crystal  space group  case  method  remark  result  expt.
As1 Ga1 In1 Sb1(11-20) surface  R3m  film thickness 8.8 Å  DFT (LDA)  -  theoretical band gap 0.71 eV  -
Lu1 O4 Ta1  Pc  -  revPBE  -  theoretical smallest direct gap 3.671 eV  -
Al1 In1 O3  R3c  -  hybrid DFT (HSE06)  doubtful: it includes the strain energy of another functional's geometry  energy of mixing from In2O3 and Al2O3 in the R-3c structure 55.03 meV/atom  -
thortveitite-type In2Ge2O7(110) surface  -  film thickness 10.6 Å  hybrid DFT (HSE06)  -  ionization potential 8.62 eV  -
omega-Zr(0001) surface  -  film thickness 5.2 Å  EAM (force field)  -  surface energy 1.68 J/m2  Zr (α (hcp), P63/mmc): mean surface energy 1.9 J/m²
orthorhombic tridymite (SiO2)  C2221  (110) surface, film thickness 13.1 Å  DFT (PBEsol)  -  surface energy 1.86 J/m2  SiO2 (phase not stated): mean surface energy 0.287 J/m²
C5 Hf3 N1 Zr3  P31m  -  PET-MAD-S 1.6 (machine-learned potential)  -  formation energy -1.06 eV/atom  -
ilmenite-type ZnSnO3(0001) surface  -  film thickness 14.3 Å  DFT (PBE)  -  ionization potential 6.89 eV  -
Sb4Se3TeS2  Pm  -  PBE+D3(BJ)  -  density 5.771 g/cm³; mean distance to the nearest neighbour 2.770 Å; lattice constant a 6.962 Å; lattice constant b 4.018 Å; lattice constant c 9.708 Å; β of the conventional cell 104.0 °  -
Ti2AgCu  P4mm  (110) surface, 6.7 Å film  DFT (PBE)  doubtful: it includes the strain energy of another functional's geometry  surface energy 1.68 J/m2  -
C1 Ge2 Si6 Sn3  P3  -  PET-MAD-S 1.6 (machine-learned potential)  -  transverse speed of sound in a polycrystal 3.352 km/s; elastic Debye temperature 397.6 K  -
wolframite InTaO4  -  -  HSE06@PBE  -  theoretical widest gap near the Fermi level 5.284 eV; theoretical gap between filled and empty levels 5.284 eV  -
Zn2GeSiN4  Pc  -  PW91  doubtful: it includes the strain energy of another functional's geometry  formation energy -0.52 eV/atom  -
In2AlAs2Sb  P3m1  Si substituting for Sb, under -1.6% of biaxial strain in the (0001) plane (on the ordered crystal's own axes), 1 in 4  hybrid DFT (HSE06)  -  theoretical gap between filled and empty levels 0.000 eV  -
YCI  C2/m  sheet, 2 layers  optB88-vdW  -  work function 4.42 eV  -
Br1 O1 Ti1  Pmmn  -  rev-vdW-DF2  -  theoretical band gap 0.00 eV  band gap 1.65 eV
O2 V1  -  (100) film, ca. 11 Å thick, outermost oxygen exchanged for selenium  DFT (PBEsol)  -  work function 5.13 eV  -
Al2 Br1 Cl1 Se2  Pmm2  Sb_{Se} center (site 1 of 2), with 12.5% antimony and -1.2% equibiaxial strain parallel to (001) in the ordered crystal's frame  B3LYP  doubtful  net spin moment of the cell 0.500 μB; largest spin moment on one atom 0.126 μB  -
Ba1 O6 Sr1 Ti2  Cm  N_{O} center (site 4 of 4), dopant: N, 16.7%  DFT (PBE)  -  lattice constant a 5.696 Å; lattice constant b 5.674 Å; lattice constant c 8.038 Å; mean distance from the doped site to its nearest neighbour 2.064 Å; change in volume per atom 1.243 %  -
InGaAl2O6  R3  N substituting for O (3-fold site), 16.7% N  HSE06@PBE  doubtful  theoretical widest gap near the Fermi level 1.989 eV  -
Au1 In1 Te2  R3m  -  DFT (PBEsol)  -  lattice constant a 4.559 Å; lattice constant c 21.93 Å; density 7.155 g/cm³; mean distance to the nearest neighbour 2.750 Å; shortest distance between two atoms 2.667 Å  -
Ge1 Pd2 Si1  Pmn21  -  DFT (LDA)  -  density of states within about 0.2 eV of the Fermi level 0.270 states/eV per atom  -
Al6P5N  P31m  O substituting for P (site 1 of 2), 1 in 15  DFT (PBEsol)  -  theoretical widest gap near the Fermi level 1.298 eV; theoretical gap between filled and empty levels 0.000 eV  -
Al1 In1 Sb2(11-20) surface  R3m  film thickness 4.5 Å  DFT (LDA)  -  theoretical smallest direct gap 1.377 eV  -
Ga1 In1 Se1 Te1  P3m1  I_{Te} center (next to 3 Ga), 1 out of 8  PBE+D3(BJ)  doubtful  net spin moment of the cell 0.102 μB; largest spin moment on one atom 0.008 μB  -
NaFeAs  P4/nmm  (100) surface, 3.9 Å film  DFT (PBE)  -  magnetic moment 0.78 μB/atom  -
Hf1 O4 Zr1(010) surface  P21/m  film thickness 7.1 Å  HSE06@PBE  -  theoretical band gap 5.58 eV  -
Hf3 N8 Zr3  Imm2  Vac_{Hf}^0 center (6-fold site), 28-atom supercell, referenced to the pure elements  DFT (PBE)  -  formation energy 10.92 eV  -
O5 Ta2(110) surface  Cmmm  film thickness 14.9 Å  DFT (r2SCAN)  -  ionization potential 6.77 eV  -
Zr2Sn2S5Se3  -  sheet  DFT (PBE)  doubtful  work function 6.01 eV  -
In2 S1 Se1  R3m  -  rVV10  -  lowest optical phonon at the zone centre (negative if imaginary) 20.75 cm⁻¹  -
NbWMo2  Cmm2  neutral Mo vacancy (8-fold site), 36-atom cell  DFT (PBE)  -  mean outward shift of the defect site's first shell of neighbours -0.019 Å; largest shift of a host atom 0.047 Å  -